DFT results

Q: What does r²SCAN+rVV10 give for one CH4 molecule in phosphosilicate glass with one P to eight Si (modelled as Si32P4O74) (at one cell's lowest site, centred 3.27 Å from the nearest atom of the undisturbed glass, closest contact H to O 2.67 Å, at rest) (remark: the glass is a bond-switching model)?
A: The harmonic wavenumber of the guest with the glass held still (7th highest mode) is 1320 cm-1, the harmonic wavenumber of the guest with the glass held still (8th highest mode) is 1310 cm-1, the harmonic wavenumber of the guest with the glass held still (9th highest mode) is 1300 cm-1, the harmonic wavenumber of the guest with the glass held still (10th highest mode) is 210 cm-1, the harmonic wavenumber of the guest with the glass held still (11th highest mode) is 200 cm-1 and the harmonic wavenumber of the guest with the glass held still (12th highest mode) is 140 cm-1.